Calculations on PtPdV6Si4 (Pm) (-2% [010] uniaxial strain) with PBEsol yield a DOS within ~0.4 eV of EF of 0.775 states/eV per atom, an energy difference ΔE with respect to the unstrained lattice of 2.441 meV atom⁻¹ and a uniaxial stress σ (positive in tension) of -2.603 GPa.
With HSE12s, we obtain for NiAg2Cu2Ir2 (P1) (Cm ordering, 46% unlike pairs) (remark: doubtful: the average over energy may be far from the value at the Fermi level itself, and can even change the other way) a DOS within ~0.4 eV of EF of 0.510 states/eV per atom.
With r²SCAN, we obtain for TaMo15 (Pm-3m) a DOS within ~0.4 eV of EF of 0.565 states/eV per atom, a GH of 126.7 GPa, an isotropic Young's modulus in the Voigt–Reuss–Hill (VRH) scheme of 328.7 GPa, a single-crystal elastic constant C11 of 482.7 GPa, a single-crystal elastic constant C12 of 164.3 GPa and an isotropic Poisson ratio (VRH) of 0.297.
With PBEsol, we obtain for NiPt3Si8 (Pm-3m) (+1.2% equibiaxial strain in (110)) a DOS within ~0.4 eV of EF of 0.337 states/eV per atom and an average in-plane normal stress (+ tensile, − compressive) of 1.445 GPa.
Calculations on MnFeCo2Ni6 (P21/m) with PBEsol yield a DOS within ~0.4 eV of EF of 1.082 states/eV per atom, an electron spin polarization in an energy window around EF of -39.05 % and a largest atomic spin magnetic moment of 3.009 μ_B.
Calculations on CMn2 (C2/m) (FM configuration) with HSE06 yield a DOS within ~0.4 eV of EF of 0.341 states/eV per atom, an electron spin polarization in an energy window around EF of -41.35 % and a largest atomic spin magnetic moment of 2.715 μ_B.
Calculations on C28H15N5 (P-1) (pressure: 2 GPa) with rVV10 yield a DOS within ~0.4 eV of EF of 0.094 states/eV per atom.
With r²SCAN, we obtain for CdMnGe (P4/nmm) (cell parameters taken from CdMnSi) a DOS within ~0.4 eV of EF of 0.573 states/eV per atom.
With BEEF-vdW, we obtain for Ga5AlN3As3 (P3m1) (-1.2% biaxial strain in the (0001) plane) a DOS within ~0.4 eV of EF of 0.118 states/eV per atom.
With HSE06+D3(BJ), we obtain for NbSn4S6Se4 (P3m1) (+3.6% shear, axes [11-20] and [1-100]) a DOS within ~0.4 eV of EF of 0.124 states/eV per atom, an energy difference ΔE with respect to the unstrained lattice of 4.717 meV atom⁻¹ and a shear stress τ of 1.914 GPa.
With rev-vdW-DF2, we obtain for Mo3ReS6Te2 (Imm2) (+1.5% equibiaxial strain in (010)) a DOS within ~0.4 eV of EF of 0.328 states/eV per atom, an energy difference ΔE with respect to the unstrained lattice of 4.972 meV atom⁻¹ and an average in-plane normal stress (+ tensile, − compressive) of 2.726 GPa.
With vdW-DF, we obtain for LaNi2C4 (I4_1/amd) a DOS within ~0.4 eV of EF of 0.370 states/eV per atom.
Calculations on Ti3RuCoCu (P4mm) with r²SCAN yield a DOS within ~0.4 eV of EF of 0.855 states/eV per atom.
Calculations on MnIr7 (I4/mmm) with r²SCAN yield a DOS within ~0.4 eV of EF of 0.906 states/eV per atom and a largest atomic spin magnetic moment of 3.688 μ_B.
Calculations on Mg3CdHf4Ni6 (Pm) with r²SCAN (remark: doubtful: the average over energy may be far from the value at the Fermi level itself, and can even change the other way) yield a DOS within ~0.4 eV of EF of 0.604 states/eV per atom.
With MVS, we obtain for Hf3Rh5 (Pbam) a DOS within ~0.4 eV of EF of 0.408 states/eV per atom.
With PBEsol, we obtain for PuO (R-3m) (+2.4% uniaxial strain along [1-100]) (remark: doubtful) a DOS within ~0.4 eV of EF of 1.725 states/eV per atom.
Calculations on NbAlRu (Pmma) with PBEsol yield a DOS within ~0.4 eV of EF of 0.678 states/eV per atom, a GH of 77.23 GPa, an isotropic Young's modulus in the Voigt–Reuss–Hill (VRH) scheme of 203.6 GPa, an isotropic Poisson ratio (VRH) of 0.318, an aggregate compressional wave velocity VP of 6.007 km/s and a vt (polycrystal) of 3.104 km/s.
Calculations on Cu3W13 (Amm2) with HISS yield a DOS within ~0.4 eV of EF of 0.446 states/eV per atom.
Calculations on V5Te8 (C2/m) with r²SCAN yield a DOS within ~0.4 eV of EF of 0.397 states/eV per atom, an electron spin polarization in an energy window around EF of 73.92 % and a largest atomic spin magnetic moment of 1.984 μ_B.
Calculations on CrRh2Pb (I4/mmm) (cell parameters taken from CrRh2Sn) with MS0 yield a DOS within ~0.4 eV of EF of 0.364 states/eV per atom and a largest atomic spin magnetic moment of 2.934 μ_B.
With PBEsol, we obtain for Lu6Se5 (C2/m) (cell parameters taken from Sc6Se5) a DOS within ~0.4 eV of EF of 0.477 states/eV per atom, a GH of 44.74 GPa, an isotropic Young's modulus in the Voigt–Reuss–Hill (VRH) scheme of 119.2 GPa, an isotropic Poisson ratio (VRH) of 0.333, an aggregate compressional wave velocity VP of 4.105 km/s and a vt (polycrystal) of 2.055 km/s.
With AM05, we obtain for CrHfCN (I-4m2) a DOS within ~0.4 eV of EF of 0.474 states/eV per atom, an electron spin polarization in an energy window around EF of 43.94 % and a largest atomic spin magnetic moment of 2.575 μ_B.
Calculations on NbW2MoS8 (Pmm2) with r²SCAN yield a DOS within ~0.4 eV of EF of 0.264 states/eV per atom.